C4H4GaI3N2 (P-1, triclinic), at 6 GPa by PET-MAD-S 1.6+D3(BJ) (machine-learned potential) (remark: without LO-TO splitting) => highest Γ-point phonon frequency 3238 cm⁻¹
S1 Se1 Te2 Zn4 (I-42m, tetragonal) by Stillinger-Weber (force field) (remark: without LO-TO splitting) => highest Γ-point phonon frequency 410 cm⁻¹
Al4 As4 Ga1 P1 (Imm2, orthorhombic) by MACE-MPA-0 (machine-learned potential) (remark: without LO-TO splitting) => highest Γ-point phonon frequency 398 cm⁻¹
Al5 Co2 Pt2 Rh1 (P4/mmm, tetragonal) by HISS (remark: doubtful; without LO-TO splitting) => highest Γ-point phonon frequency 398 cm⁻¹
Hg1 Se2 Zn1 (P-4m2, tetragonal) by PBEsol+D3(BJ) (remark: without LO-TO splitting) => highest Γ-point phonon frequency 248 cm⁻¹
Cu3 Ta1 (P6_3/mmc, hexagonal) by DFT-HSE06 (remark: without LO-TO splitting) => highest Γ-point phonon frequency 226 cm⁻¹
K2NbVS4 (P-6m2) by DFT-r2SCAN (remark: without LO-TO splitting) => highest Γ-point phonon frequency 420 cm⁻¹
Ge4 Hf3 Rh4 Ti1 (Pm, monoclinic) by PET-OMat-S (machine-learned potential) (remark: without LO-TO splitting) => highest Γ-point phonon frequency 264 cm⁻¹